formula  symmetry  system  method  remark  result
α-LiFeO2-type lithium indium oxide  -  (001) in-plane biaxial strain of -3%  PBEsol  without LO-TO splitting  highest zone-center phonon 628 cm⁻¹
Na2CuNiF6  P4mm  -  PBE+U  -  volume 13 Å³ per atom
rhombohedral scandium yttrium aluminum oxide (ScYAl2O6)  R32, rhombohedral  pressure: 1.5 GPa  GLLB-SC  -  calculated smallest direct gap 7.052 eV
rhombohedral PbSnPSb  R3m, rhombohedral  -  r2SCAN+D3(BJ)  doubtful: it includes the strain energy of another functional's geometry  formation energy 0.1 eV per atom
tetragonal potassium bismuth niobium oxide (KBiNb2O6)  P4/mmm, tetragonal  -  PBE  -  density of states within about 0.2 eV of the Fermi level 0.431 states/eV per atom
orthorhombic Ga3PAsSb  Imm2, orthorhombic  -  GLLB-SC  -  calculated smallest direct gap 0.744 eV
chromium thiophosphate (CrPS4)  -  nanosheet, ε_biax = +1% in plane  PBEsol  -  electron affinity 5.1 eV
Sr3P4  Fdd2  +4.5% uniaxial strain along [001], other dimensions held  PBEsol  -  mean distance to the nearest neighbour 2.588 Å; shortest distance from P to its first shell of neighbours 2.243 Å; longest distance from P to its first shell of neighbours 2.300 Å
tetragonal lanthanum yttrium aluminum oxide (LaYAl2O6)  P4/mmm, tetragonal  pressure: 5 GPa  PBEsol  -  lattice constant a 3.697 Å; lattice constant c 7.390 Å; density 6.209 g/cm³; mean distance to the nearest neighbour 1.991 Å; shortest distance from La to its first shell of neighbours 2.615 Å; longest distance from La to its first shell of neighbours 2.650 Å
tetragonal ordered In0.6Ga0.4P  I-4m2, tetragonal  -1.2% strain applied along the [100] axis  PBE  -  calculated smallest direct gap 0.678 eV
orthorhombic C2Si3  Imm2, orthorhombic  -  PBE  -  density of states within about 0.2 eV of the Fermi level 0.310 states/eV per atom
orthorhombic MnFePtNi5 intermetallic  Imma, orthorhombic  -  PW91  -  magnetic moment 1.2 μB per atom
tetragonal calcium zirconate (CaZrO3)  P4mm, tetragonal  -  PBEsol  -  electron effective mass 0.65 electron masses
trigonal HfMoCAs  P3m1, trigonal  -  r2SCAN  doubtful: it includes the strain energy of another functional's geometry  formation energy -0.4 eV per atom
monoclinic tungsten diphosphide  -  (100) in-plane biaxial strain of -2%  PET-OMat-S (machine-learned potential)  -  energy relative to the unstrained cell 12.16 meV/atom; mean in-plane stress, positive in tension -6.770 GPa
Ni2AuCuSn4  P2/m  -  r2SCAN  -  formation energy -0.1 eV per atom
trigonal ordered Sn0.25Ge0.75  P-3m1, trigonal  (0001) in-plane biaxial strain of +3%  PET-OMAD-S (machine-learned potential)  without LO-TO splitting  highest zone-center phonon 255 cm⁻¹
orthorhombic gallium niobate (GaNbO4)  Pmc2_1, orthorhombic  +0.75% [100]/[010] shear strain  PBEsol  -  hole mass (harmonic mean over directions) 3.734 m_e; energy relative to the unstrained cell 0.062 meV/atom; shear stress 0.262 GPa
Hf3S4Se2  -  nanosheet, ε_biax = -1.5% in plane  PBEsol  -  hole mass (harmonic mean over directions) 0.202 m_e
perovskite sodium magnesium fluoride  Pnma, orthorhombic  (001) in-plane biaxial strain of +2.25%  PBEsol  without LO-TO splitting  highest zone-center phonon 469 cm⁻¹
orthorhombic Mg3Ge2O7  Cmc2_1, orthorhombic  -  PBEsol  -  electron effective mass 0.37 electron masses
tetragonal AgAsO2  P4mm, tetragonal  pressure: 1.5 GPa  PET-OMAD-S (machine-learned potential)  without LO-TO splitting  highest zone-center phonon 407 cm⁻¹
Cd2Bi2S4IBr  Cm  +3.6% biaxial strain in the (001) plane, other dimensions held  r2SCAN  -  electron effective mass 0.37 electron masses
trigonal NbW3S7Se  P3m1, trigonal  +1.6% [11-20] uniaxial strain, lateral dimensions fixed  optB88-vdW  -  density of states within about 0.4 eV of the Fermi level 0.204 states/eV per atom